Simulation summary

We ran r2SCAN on HSE06 geometries on boron at the silicon position neighboring magnesium at the silicon position (B_{Si}–Mg_{Si}) in 4H-silicon carbide (4H polytype, charge -1, spin 1, on the quasi-cubic site of Si and the quasi-cubic site of Si, about C1 symmetry, nucleus: Si with 4 C at 1.88 to 1.90 Å, 1.88 Å from the atom with the most spin) (remark: the ground state is unsure; the isotropic part lacks core polarization) and found that its ²⁹Si a_iso is 15.9 MHz and its b(²⁹Si) (A∥ = a + 2b) is -0.51 MHz.
When lanthanum at the zirconium position neighboring a vacancy on the oxygen sublattice (La_{Zr}–V_{O}) in zircon-type ZrSiO4 (charge +2, spin 1/2, about C1 symmetry, nucleus: Si with 4 O at 1.61 to 1.65 Å, 2.89 Å from the atom with the most spin) is calculated with PBEsol on HSE06 geometries (remark: the defect's images may have set the spin's place; the isotropic part lacks core polarization), the ²⁹Si a_iso is 10.4 MHz and the b(²⁹Si) (A∥ = a + 2b) is -0.45 MHz.
When fluorine at the oxygen position neighboring a vacancy on the oxygen sublattice (F_{O}–V_{O}) in hafnon (hafnium silicate) (charge -2, spin 1/2, about Cs symmetry, nucleus: Si with 2 O at 1.75 Å and 1 Hf at 2.51 Å, 2.51 Å from the atom with the most spin) is calculated with HSE (remark: the isotropic part lacks core polarization), the ²⁹Si a_iso is 78.2 MHz and the b(²⁹Si) (A∥ = a + 2b) is -17.5 MHz.
We ran r2SCAN on HSE06 geometries on Ge on Si's site next to S on O's site in α-quartz SiO2 [P3221] (charge +1, spin 1/2, about C1 symmetry, nucleus: Si with 3 O at 1.58 to 1.59 Å and 1 S at 2.18 Å, 2.18 Å from the atom with the most spin) (remark: the isotropic part lacks core polarization) and found that its ²⁹Si a_iso is 21.0 MHz and its b(²⁹Si) (A∥ = a + 2b) is 0.59 MHz.
We ran HSE on a substitutional gallium impurity neighboring a substitutional tellurium impurity (Ga_{Si}–Te_{Si}) in silicon (Si) (charge 0, spin 1/2, about C3v symmetry, nucleus: Si with 4 Si at 2.35 to 2.36 Å, 5.77 Å from the atom with the most spin, mean of 6 alike) (remark: the cell is far too small for this state; sensitive to the k-mesh; the isotropic part lacks core polarization) and found that its ²⁹Si a_iso is -21.4 MHz and its b(²⁹Si) (A∥ = a + 2b) is -0.31 MHz.
We ran PBEsol on HSE06 geometries on calcium at the zirconium position neighboring silicon at the zirconium position (Ca_{Zr}–Si_{Zr}) in monoclinic zirconia (charge -1, spin 1/2, about C1 symmetry, nucleus: Si with 4 O at 1.62 to 1.69 Å, part of the defect, 3.0 Å from the atom with the most spin) (remark: this charge is never the stable one; the isotropic part lacks core polarization) and found that its ²⁹Si a_iso is 11.5 MHz and its b(²⁹Si) (A∥ = a + 2b) is -0.41 MHz.
We ran HSE on fluorine at the oxygen position neighboring a nitrogen-on-oxygen antisite (F_{O}–N_{O}) in sinoite (disilicon dinitride oxide) (charge +1, spin 1/2, about Cs symmetry, nucleus: Si with 1 O at 1.62 Å and 3 N at 1.71 to 1.74 Å, 4.18 Å from the atom with the most spin, mean of 2 alike) (remark: the isotropic part lacks core polarization) and found that its ²⁹Si a_iso is -3.43 MHz and its b(²⁹Si) (A∥ = a + 2b) is -0.54 MHz.
When C on Si's site next to Ti on Si's site in beta-Si3N4 [P63/m] (charge -1, spin 1/2, about Cs symmetry, nucleus: Si with 4 N at 1.67 to 1.75 Å, 3.01 Å from the atom with the most spin, mean of 2 alike) is calculated with PBEsol on HSE06 geometries (remark: the isotropic part lacks core polarization), the ²⁹Si a_iso is -26.8 MHz and the b(²⁹Si) (A∥ = a + 2b) is -1.75 MHz.